{"formula": "Cu2Tl2STe3", "sg": "C2, monoclinic", "xc": "r2SCAN meta-GGA", "ρ [g/cc]": 6.814, "mean nearest-neighbour (NN) spacing [Å]": 2.486, "cell parameter a [Å]": 13.71, "b lattice parameter [Å]": 6.148, "lattice parameter c [Å]": 6.143, "cell angle beta (conventional cell) [°]": 116.5}
{"formula": "Y6Pb3O2", "sg": "I4/mmm, tetragonal", "xc": "r2SCAN meta-GGA", "ρ [g/cc]": 7.234, "mean nearest-neighbour (NN) spacing [Å]": 2.581, "cell parameter a [Å]": 4.657, "lattice parameter c [Å]": 25.13, "mean first-shell distance at the Y site [Å]": 2.361}
{"formula": "Zr4AgAl3", "sg": "Pmmm, orthorhombic", "xc": "r2SCAN meta-GGA", "ρ [g/cc]": 5.919, "mean nearest-neighbour (NN) spacing [Å]": 2.991, "cell parameter a [Å]": 4.172, "b lattice parameter [Å]": 4.314, "lattice parameter c [Å]": 8.631, "mean distance between the zirconium site and the 8 closest atoms [Å]": 3.000}
{"formula": "BaCaBi2O4I2", "sg": "Amm2, orthorhombic", "xc": "HSE06 hybrid DFT", "ρ [g/cc]": 6.405, "mean nearest-neighbour (NN) spacing [Å]": 2.536, "cell parameter a [Å]": 5.746, "b lattice parameter [Å]": 5.875, "lattice parameter c [Å]": 14.03, "average distance from Ca to its 4 nearest neighbors [Å]": 2.362}
{"formula": "Ag2SeI4", "sg": "I4/m, tetragonal", "xc": "r2SCAN meta-GGA", "ρ [g/cc]": 5.328, "mean nearest-neighbour (NN) spacing [Å]": 2.843, "cell parameter a [Å]": 7.985, "lattice parameter c [Å]": 7.845, "mean distance between the selenium site and the 4 closest atoms [Å]": 2.833}
{"formula": "Ni6Ga4AlTl", "sg": "I4/mmm", "xc": "r2SCAN meta-GGA", "ρ [g/cc]": 9.442, "mean nearest-neighbour (NN) spacing [Å]": 2.494, "cell parameter a [Å]": 4.132, "lattice parameter c [Å]": 17.77, "mean distance between the thallium site and the 14 closest atoms [Å]": 2.801}
{"formula": "ScZrZn", "sg": "P4/nmm, tetragonal", "xc": "r2SCAN meta-GGA", "ρ [g/cc]": 5.425, "mean nearest-neighbour (NN) spacing [Å]": 2.895, "cell parameter a [Å]": 3.265, "lattice parameter c [Å]": 11.57, "mean distance between the zinc site and the 12 closest atoms [Å]": 3.025}
{"formula": "InGa5AlAs7", "sg": "R3m", "xc": "r2SCAN meta-GGA", "ρ [g/cc]": 5.111, "mean nearest-neighbour (NN) spacing [Å]": 2.463, "cell parameter a [Å]": 4.051, "lattice parameter c [Å]": 69.62, "mean distance between the arsenic site and the 4 closest atoms [Å]": 2.483}
{"formula": "Hg2Zn3S3Te2", "sg": "R3m, rhombohedral", "xc": "r2SCAN meta-GGA", "ρ [g/cc]": 6.178, "mean nearest-neighbour (NN) spacing [Å]": 2.452, "cell parameter a [Å]": 4.139, "lattice parameter c [Å]": 51.56, "mean distance between the mercury site and the 4 closest atoms [Å]": 2.665}
{"formula": "InGa3Al2P6", "sg": "C222, orthorhombic", "xc": "r2SCAN meta-GGA", "ρ [g/cc]": 3.681, "mean nearest-neighbour (NN) spacing [Å]": 2.381, "cell parameter a [Å]": 5.545, "b lattice parameter [Å]": 16.59, "lattice parameter c [Å]": 5.531, "mean distance between the phosphorus site and the 4 closest atoms [Å]": 2.398}
{"formula": "SnGe3Te4", "sg": "P3m1", "xc": "r2SCAN+rVV10", "ρ [g/cc]": 5.476, "mean nearest-neighbour (NN) spacing [Å]": 2.774, "cell parameter a [Å]": 8.004, "lattice parameter c [Å]": 4.629, "average distance from Ge to its 3 nearest neighbors [Å]": 2.756, "average distance from Sn to its 3 nearest neighbors [Å]": 2.927}
{"formula": "RbZn2AlS4", "sg": "I-42m", "xc": "r2SCAN meta-GGA", "ρ [g/cc]": 3.413, "mean nearest-neighbour (NN) spacing [Å]": 2.392, "cell parameter a [Å]": 6.282, "lattice parameter c [Å]": 9.159, "mean distance between the rubidium site and the 4 closest atoms [Å]": 3.029}